When orthorhombic FeCoGe4 in Cmmm, No. 65 is calculated with PET-OMat-S (machine-learned potential), the volume is 17 Å³ per atom.

We ran PBEsol on CoSn4 in I41/acd and found that its volume is 22 Å³ per atom.